Simulation summary

Calculations on BiGeTe₃ (R3̄) with r²SCAN+D4 yield a B0 of 21 GPa. With r²SCAN+rVV10, we obtain for I41md NbAs(001) on Pm-3m BaSnO3(110) a shortest interatomic distance across the interface of 1.83 Å and an interfacial dipole shift of -0.165 eV. Calculations on the ZnTe (001)–Au interface with r²SCAN with HSE06 band edges (remark: this method failed a lab check: a barrier's change between two contacts on one III–V crystal; this method failed a lab check: a barrier's change between two nitrides or other such compounds on Si or Ge) yield a Schottky barrier height for electrons of 1.22 eV and a Schottky barrier height for holes of 0.740 eV. Experiment gives Au on ZnTe a Schottky barrier for holes of 0.65 eV (p-type). Calculations on scheelite-type HfGeO₄ (112) with a tetragonal CaO₂ (001) overlayer, coincidence cell 2 with r²SCAN+rVV10 yield a work of interfacial separation of 1.25 J m⁻², a shortest interatomic distance across the interface of 1.91 Å and an interfacial dipole shift of -2.17 eV.